Computed values

Task: estimate the PBEsol result for chalcopyrite cadmium silicon diarsenide ((100)-plane biaxial strain: -2.25%, cell clamped out of plane).
Answer: electron effective mass 0.07 m0

Q: What does r2SCAN+D3(BJ) give for C10H8N6 [P21/c]?
A: The electron effective mass is 3.20 m0.

Task: estimate the mBJ result for Ba2InGaO5 [Cm] (under biaxial strain of +1% in the (001) plane).
Answer: electron effective mass 0.44 m0

Task: estimate the r2SCAN result for Li2LaYS4 [I-4m2] (remark: doubtful).
Answer: electron effective mass 0.43 m0

Task: estimate the MGGAC result for C4Te6 [P21/c].
Answer: electron effective mass 0.74 m0

Q: What does r2SCAN give for In2Al3P5 [R3m] ((10-10)-plane biaxial strain: +1.5%, cell clamped out of plane)?
A: The electron effective mass is 0.37 m0.

Task: estimate the PBEsol result for ZnCdSe4 [P21/c].
Answer: electron effective mass 0.28 m0

Task: estimate the r2SCAN result for calcium pyrotantalate [Fd-3m] (under biaxial strain of -1% in the (001) plane).
Answer: electron effective mass 0.70 m0

Q: What does mBJ give for SnGeSi4N8 [Pm] (under uniaxial strain of +0.5% in the [100] direction)?
A: The electron effective mass is 0.50 m0.

Task: estimate the PBEsol result for Zn2STe [I-42d].
Answer: electron effective mass 0.12 m0

Task: estimate the SCAN result for dimorphite (tetraarsenic trisulfide) [Pnma] ((001)-plane biaxial strain: +1%, cell clamped out of plane).
Answer: electron effective mass 1.11 m0

Task: estimate the HSE06 result for Sr2CN2H2 [P-3m1].
Answer: electron effective mass 0.83 m0

Q: What does GLLB-SC give for a two-dimensional structure of NbSe2Cl2 (uniaxial strain of +1% in the sheet plane, transverse to the shortest primitive vector)?
A: The electron effective mass is 1.42 m0.

Q: What does r2SCAN+D3(BJ) give for C20H10N4S2 [P-1]?
A: The electron effective mass is 2.15 m0.

Q: What does r2SCAN give for KTlBa2Br6 [R3]?
A: The electron effective mass is 1.25 m0.

Q: What does r2SCAN give for NaGaCr2O8 [C2/m]?
A: The electron effective mass is 2.42 m0.